DFT results

Formula	Symmetry	Functional	Remark	Energy relative to the Cmc21 phase [meV/atom]
SeSi	No. 216	MACE-MPA-0 (machine-learned potential)	doubtful: it includes the strain energy of another functional's geometry	647.8